Calculated properties

formula  space group  method  energy of mixing ΔE_mix (reference states: ZnO and ZnS, both in space group P63mc) [meV per atom]
trigonal Zn8SO7  P3m1  HSE  51.34